First-principles data

hexagonal AgCaGe (P6̄2m), ε_biax = +1.5% in the (0001) plane; DFT (PBE); calculated band gap 0.00 eV
orthorhombic As₆B₅Ga (Pmm2); DFT (r2SCAN); calculated band gap 0.58 eV